BaMnPdAs2 [I-4m2]; DFT-r2SCAN; highest spin moment in any atom-centred sphere 3.82 μ_B
Rb2Ni2UTe4 [P-1]; r2SCAN+rVV10; highest spin moment in any atom-centred sphere 2.28 μ_B
rhombohedral perovskite lanthanum orthochromite; r2SCAN+U; highest spin moment in any atom-centred sphere 2.37 μ_B; avg. spin splitting (VBM − 1 eV to VBM) 0.025 eV; average spin splitting within 1 eV above the conduction band minimum 0.013 eV; min E(other magnetic orders) − min E(altermagnetic orders) 19 meV per magnetic atom [observed: LaCrO3 (perovskite, Pnma): ordered moment = 2.8 μB (for Cr)]
Ag2MnF8 [P-3m1]; r2SCAN+U; highest spin moment in any atom-centred sphere 2.49 μ_B
La3CrAl3Ge2 [P-62m]; DFT-r2SCAN; highest spin moment in any atom-centred sphere 3.27 μ_B
Mn3Al2Ge [Cmmm]; DFT-r2SCAN; highest spin moment in any atom-centred sphere 3.24 μ_B
Zn4MnS5 [Cm]; DFT-r2SCAN; highest spin moment in any atom-centred sphere 4.13 μ_B
Ca5NpN5 [C2/m]; DFT-r2SCAN; highest spin moment in any atom-centred sphere 1.20 μ_B
Zr2Ti3Bi2 [C2/m]; DFT-r2SCAN; highest spin moment in any atom-centred sphere 1.05 μ_B
Mn2Fe(CN)6 (manganous ferrocyanide) [P-31m]; DFT-r2SCAN; highest spin moment in any atom-centred sphere 4.22 μ_B
Mg3NiO4 [Pm-3m]; r2SCAN+U; highest spin moment in any atom-centred sphere 1.65 μ_B
CaBi2IrO8 [Cmmm]; DFT-r2SCAN; highest spin moment in any atom-centred sphere 0.71 μ_B